Simulation summary

r²SCAN+rVV10 gives Fd-3m MgAl2O4(100) on Fm-3m Pd(100) (remark: this method missed its lab check) a bulk static dielectric constant of the film material along the film normal of 7.88 and an optical permittivity ε_opt of the film material (bulk crystal, along the film normal) of 2.94.
r²SCAN+rVV10 gives P21/c La2SiO5(010) on Fm-3m Pd(111) (remark: this method missed its lab check) a bulk static dielectric constant of the film material along the film normal of 14.5 and an optical permittivity ε_opt of the film material (bulk crystal, along the film normal) of 3.65.
r²SCAN+rVV10 predicts that HfO₂(101̄) [P2₁/c] grown on Ir(100) [Fm3̄m] (remark: this method missed its lab check) has a bulk static dielectric constant of the film material along the film normal of 16.1 and an optical permittivity ε_opt of the film material (bulk crystal, along the film normal) of 4.43.
r²SCAN+rVV10 gives Nb₂O₅(100) [C2/c] grown on Pt(111) [Fm3̄m] (remark: this method missed its lab check) a bulk static dielectric constant of the film material along the film normal of 39.3 and an optical permittivity ε_opt of the film material (bulk crystal, along the film normal) of 5.78.
r²SCAN+rVV10 gives P41212 TeO2(101) on P63/mmc Ti(10-10), which rearranged (remark: this method missed its lab check) a bulk static dielectric constant of the film material along the film normal of 21.9 and an optical permittivity ε_opt of the film material (bulk crystal, along the film normal) of 5.22.
r²SCAN+rVV10 gives CaZrO₃(010) [Pnma] grown on Fe(100) [Im3̄m] (remark: this method missed its lab check) a bulk static dielectric constant of the film material along the film normal of 49.4 and an optical permittivity ε_opt of the film material (bulk crystal, along the film normal) of 4.23.
r²SCAN+rVV10 predicts that ScAlN₂(110) [Pmc2₁] grown on Ru(101̄1) [P6₃/mmc] (remark: this method missed its lab check) has a bulk static dielectric constant of the film material along the film normal of 10.3 and an optical permittivity ε_opt of the film material (bulk crystal, along the film normal) of 5.37.
r²SCAN+rVV10 gives ZrO₂(111) [Fm3̄m] grown on 1L-HfS₂ (remark: this method missed its lab check) a bulk static dielectric constant of the film material along the film normal of 37.8 and an optical permittivity ε_opt of the film material (bulk crystal, along the film normal) of 5.33.
r²SCAN+rVV10 predicts that Si₃N₄(0001) [P6₃/m] grown on WSi₂(110) [I4/mmm] (remark: this method missed its lab check) has a bulk static dielectric constant of the film material along the film normal of 7.77 and an optical permittivity ε_opt of the film material (bulk crystal, along the film normal) of 4.09.
r²SCAN+rVV10 gives LaAlO₃(011̄2) [R3̄c] grown on Pt(100) [Fm3̄m] (remark: this method missed its lab check) a bulk static dielectric constant of the film material along the film normal of 25.7 and an optical permittivity ε_opt of the film material (bulk crystal, along the film normal) of 4.44.
r²SCAN+rVV10 predicts that BeO(101̄0) [P6₃mc] grown on TiAl(001) [P4/mmm] (remark: this method missed its lab check) has a bulk static dielectric constant of the film material along the film normal of 6.71 and an optical permittivity ε_opt of the film material (bulk crystal, along the film normal) of 2.95.
r²SCAN+rVV10 predicts that PbZrO₃(001) [Pbam] (distorted by relaxation) grown on Pd(100) [Fm3̄m] (remark: this method missed its lab check) has a bulk static dielectric constant of the film material along the film normal of 89.1 and an optical permittivity ε_opt of the film material (bulk crystal, along the film normal) of 5.72.
r²SCAN+rVV10 predicts that HfZrO₄(102̄) [P2₁] grown on Al(111) [Fm3̄m] (remark: this method missed its lab check) has a bulk static dielectric constant of the film material along the film normal of 20.7 and an optical permittivity ε_opt of the film material (bulk crystal, along the film normal) of 4.86.
r²SCAN+rVV10 gives HfO₂(001) [P4₂/nmc] (distorted by relaxation) grown on Mo(100) [Im3̄m] (remark: this method missed its lab check) a bulk static dielectric constant of the film material along the film normal of 16.9 and an optical permittivity ε_opt of the film material (bulk crystal, along the film normal) of 4.48.
r²SCAN+rVV10 predicts that Mg(OH)₂(0001) [P3̄m1] grown on RuO₂(101) [P4₂/mnm] (remark: this method missed its lab check) has a bulk static dielectric constant of the film material along the film normal of 4.10 and an optical permittivity ε_opt of the film material (bulk crystal, along the film normal) of 2.56.
r²SCAN+rVV10 predicts that LaScO₃(100) [Pnma] grown on WC(101̄0) [P6̄m2] (remark: this method missed its lab check) has a bulk static dielectric constant of the film material along the film normal of 28.2 and an optical permittivity ε_opt of the film material (bulk crystal, along the film normal) of 4.65.